[r2SCANh] SrCaTi2O6 (Pmc21), P substituting for O (site 4 of 4), 1 in 24: calculated widest gap near the Fermi level = 1.554 eV, calculated gap between filled and empty levels = 1.554 eV, net spin moment of the cell = 1 μB, largest spin moment on one atom = 0.457 μB
[HSEsol] rhombohedral LaAlO3 (R-3c): calculated widest gap near the Fermi level = 5.230 eV, calculated gap between filled and empty levels = 5.230 eV; vs lab value: band gap 5.6 eV (perovskite)
[HSE] tetragonal FrLiPo (P4/nmm, no. 129), V_Fr[0], 24-atom cell: calculated widest gap near the Fermi level = 1.932 eV, calculated gap between filled and empty levels = 0.000 eV
[HSE] rhombohedral Ga6InP7 (R3m, no. 160), Pb_Ga (site 1 of 6), 1 in 18: calculated widest gap near the Fermi level = 0.739 eV, calculated gap between filled and empty levels = 0.128 eV, net spin moment of the cell = 1 μB, largest spin moment on one atom = 0.117 μB